| Crystal | Case | Method | Force pulling the Ga back (at 9.76 fs) [eV/Å] | Force pulling the Ga back (at 19.12 fs) [eV/Å] | Force pulling the Ga back (at 29.64 fs) [eV/Å] | Force pulling the Ga back (at 41.08 fs) [eV/Å] | Force pulling the Ga back (at 55.33 fs) [eV/Å] | Force pulling the Ga back (at 68.4 fs) [eV/Å] |
|---|---|---|---|---|---|---|---|---|
| reconstructed clean β-Ga2O3(010) | recoil ejection of Ga from the surface, Ga recoil of 15.52 eV, one trajectory, polar 25° from the outward normal, azimuth random among open directions, Ga 0.29 Å below the topmost atom with 4 bonds to surface O atoms, 1.37 nm² cell, 0 K | r2SCAN molecular dynamics | 4.78 | 4.49 | 2.92 | 1.37 | 1.64 | 1.51 |